First-principles data

We ran PBEsol on trigonal cesium lithium iridium chloride CsLiIrCl6 (#149) and found that its energy of formation is -1.18 eV per atom.
We ran r2SCAN-L on orthorhombic ruthenium silicide Ru5Si3 (#65) and found that its density of states within about 0.2 eV of the Fermi level is 0.648 states/eV per atom, its spin polarisation near the Fermi level is -40.86 % and its largest spin moment on one atom is 0.814 μB.
We ran MS-PBEl on tetragonal barium tantalum tin oxide Ba2TaSnO6 (#123) and found that its energy of formation is -2.50 eV per atom.
Experimentally, NbS2 (phase not stated) has a formation enthalpy of -356 kJ/mol (298.15 K). We ran LDA on NbS2 (P63mc) (remark: doubtful: it includes the strain energy of another functional's geometry) and found that its energy of formation is -1.20 eV per atom.
We ran r2SCAN on monoclinic Ge3Sn3Si2 (#8) ((001)-plane biaxial strain: +0.5%) and found that its volume is 26.4 Å³ per atom.
We ran SevenNet-0 (machine-learned potential) on orthorhombic Ni-Ag compound Ni5Ag3 (#65) and found that its lowest optical phonon at the zone centre (negative if imaginary) is 50.11 cm⁻¹.
We ran r2SCAN on monoclinic Be2Ge2P3Sb (#5) and found that its energy of formation is -0.20 eV per atom.
We ran WC on orthorhombic Y-Pt-Mn compound YPtMn (#51) (remark: not the ground state) and found that its density of states within about 0.2 eV of the Fermi level is 0.710 states/eV per atom, its spin polarisation near the Fermi level is -32.17 % and its largest spin moment on one atom is 1.714 μB.